{"formula": "Zr6RuO", "sg": "No. 2", "xc": "DFT-r2SCAN", "shear modulus μ [GPa]": 65, "Young's modulus of elasticity [GPa]": 168}
{"formula": "Zr7Ir2B10", "sg": "No. 65", "xc": "DFT-r2SCAN", "shear modulus μ [GPa]": 179, "Young's modulus of elasticity [GPa]": 427}
{"formula": "TlCu3O4", "sg": "No. 225", "xc": "r²SCAN+U", "shear modulus μ [GPa]": 34, "Young's modulus of elasticity [GPa]": 94}
{"formula": "RuRe2O6", "sg": "P42/mnm", "xc": "DFT-r2SCAN", "shear modulus μ [GPa]": 120, "Young's modulus of elasticity [GPa]": 318}
{"formula": "TlGeTe", "sg": "R-3m", "xc": "r²SCAN+rVV10", "shear modulus μ [GPa]": 17, "Young's modulus of elasticity [GPa]": 43}
{"formula": "TiMoRe2", "sg": "No. 225", "xc": "DFT-r2SCAN", "shear modulus μ [GPa]": 147, "Young's modulus of elasticity [GPa]": 377}
{"formula": "Mg2MnAl3", "sg": "No. 40", "xc": "DFT-r2SCAN", "shear modulus μ [GPa]": 51, "Young's modulus of elasticity [GPa]": 122}
{"formula": "NaAgF2", "sg": "No. 166", "xc": "DFT-r2SCAN", "shear modulus μ [GPa]": 12, "Young's modulus of elasticity [GPa]": 34}
{"formula": "MgTeO3", "sg": "No. 148", "xc": "r²SCAN+rVV10", "shear modulus μ [GPa]": 28.6, "Young's modulus of elasticity [GPa]": 69.2}
{"formula": "K2Nb4O11", "sg": "No. 1", "xc": "DFT-PBEsol", "shear modulus μ [GPa]": 62, "Young's modulus of elasticity [GPa]": 161}
{"formula": "defect-spinel Al2S3", "xc": "DFT-r2SCAN", "shear modulus μ [GPa]": 45, "Young's modulus of elasticity [GPa]": 113}
{"formula": "clinopyroxene ZnSiO3", "sg": "C2/c", "case": "no spin", "xc": "r²SCAN+U+rVV10", "shear modulus μ [GPa]": 54.7, "Young's modulus of elasticity [GPa]": 139}
{"formula": "Sc2Rh5AlB2", "sg": "No. 127", "xc": "DFT-r2SCAN", "shear modulus μ [GPa]": 109, "Young's modulus of elasticity [GPa]": 278}
{"formula": "AgCu2AsS4", "sg": "No. 82", "xc": "r²SCAN+rVV10", "shear modulus μ [GPa]": 25, "Young's modulus of elasticity [GPa]": 67}
{"formula": "RuWO4", "sg": "P-421m", "xc": "DFT-r2SCAN", "shear modulus μ [GPa]": 107, "Young's modulus of elasticity [GPa]": 285}
{"formula": "Ti4VMoC3N3", "sg": "R3m", "xc": "DFT-r2SCAN", "shear modulus μ [GPa]": 219, "Young's modulus of elasticity [GPa]": 529}
{"formula": "YbCd7Al4As4S8", "sg": "No. 160", "xc": "r²SCAN+rVV10", "shear modulus μ [GPa]": 18, "Young's modulus of elasticity [GPa]": 51}
{"formula": "ThFe2B2", "sg": "No. 65", "xc": "DFT-r2SCAN", "shear modulus μ [GPa]": 81, "Young's modulus of elasticity [GPa]": 202}
{"formula": "LiZn2ScS4", "sg": "No. 31", "xc": "r²SCAN+rVV10", "shear modulus μ [GPa]": 18, "Young's modulus of elasticity [GPa]": 50}
{"formula": "Li2PtCu", "sg": "No. 216", "xc": "DFT-r2SCAN", "shear modulus μ [GPa]": 32.4, "Young's modulus of elasticity [GPa]": 86.9}
{"formula": "TiTaO4", "sg": "No. 14", "xc": "r²SCAN+U", "shear modulus μ [GPa]": 51, "Young's modulus of elasticity [GPa]": 140}
{"formula": "VO2", "sg": "C2/c", "xc": "r²SCAN+U", "shear modulus μ [GPa]": 58, "Young's modulus of elasticity [GPa]": 147}
{"formula": "Mn4C", "sg": "No. 221", "xc": "DFT-r2SCAN", "shear modulus μ [GPa]": 94, "Young's modulus of elasticity [GPa]": 215}
{"formula": "YCuAu2", "sg": "No. 59", "xc": "r²SCAN+rVV10", "shear modulus μ [GPa]": 20, "Young's modulus of elasticity [GPa]": 56}